DFT results

According to rev-vdW-DF2, CH3C(CH3)NCCH2* dissociation to CH3CCH3* and CH2CN* on the mixed Ni/Si termination of NiSi(010) (b < a < c setting) has a N-C distance in the transition state (breaking bond) of 2.82 Å, a magnitude of the transition state's imaginary frequency (rigid slab) of 72 cm-1, a net Bader charge on the adsorbate in the transition state of -2.15 e and a zero-point correction to the forward barrier of -0.12 eV.